First-principles data

[PET-OMat-S (machine-learned potential)] tantalum niobium carbide (Ta3NbC4) (space group #221): VRH shear modulus G = 173.8 GPa, aggregate Young's modulus Y (VRH) = 439.5 GPa, highest Gamma-point phonon wavenumber of the calculated cell = 586.1 cm-1, ΔH_mix relative to TaC (Fm-3m) and NbC (Fm-3m) = -1.993 meV atom⁻¹
[MACE-MPA-0 (machine-learned potential)] Hg3Mg3Se5S (space group #157): VRH shear modulus G = 15.42 GPa, aggregate Young's modulus Y (VRH) = 41.42 GPa, highest Gamma-point phonon wavenumber of the calculated cell = 289.2 cm-1, ΔH_mix relative to HgMgS2 (P3m1) and HgMgSe2 (P3m1) = 5.948 meV atom⁻¹